* low-density a-InGaZnO4 model with ρ = 5.24 g·cm⁻³, O atom (bonded to 1 In, 1 Ga and 2 Zn at 1.90 to 2.13 Å), pristine, quenched model 4: HSE06 on r²SCAN geometries (remark: such values missed their lab check; a learned potential made the glass) ¹⁷O quadrupolar coupling constant C_Q 1.89 MHz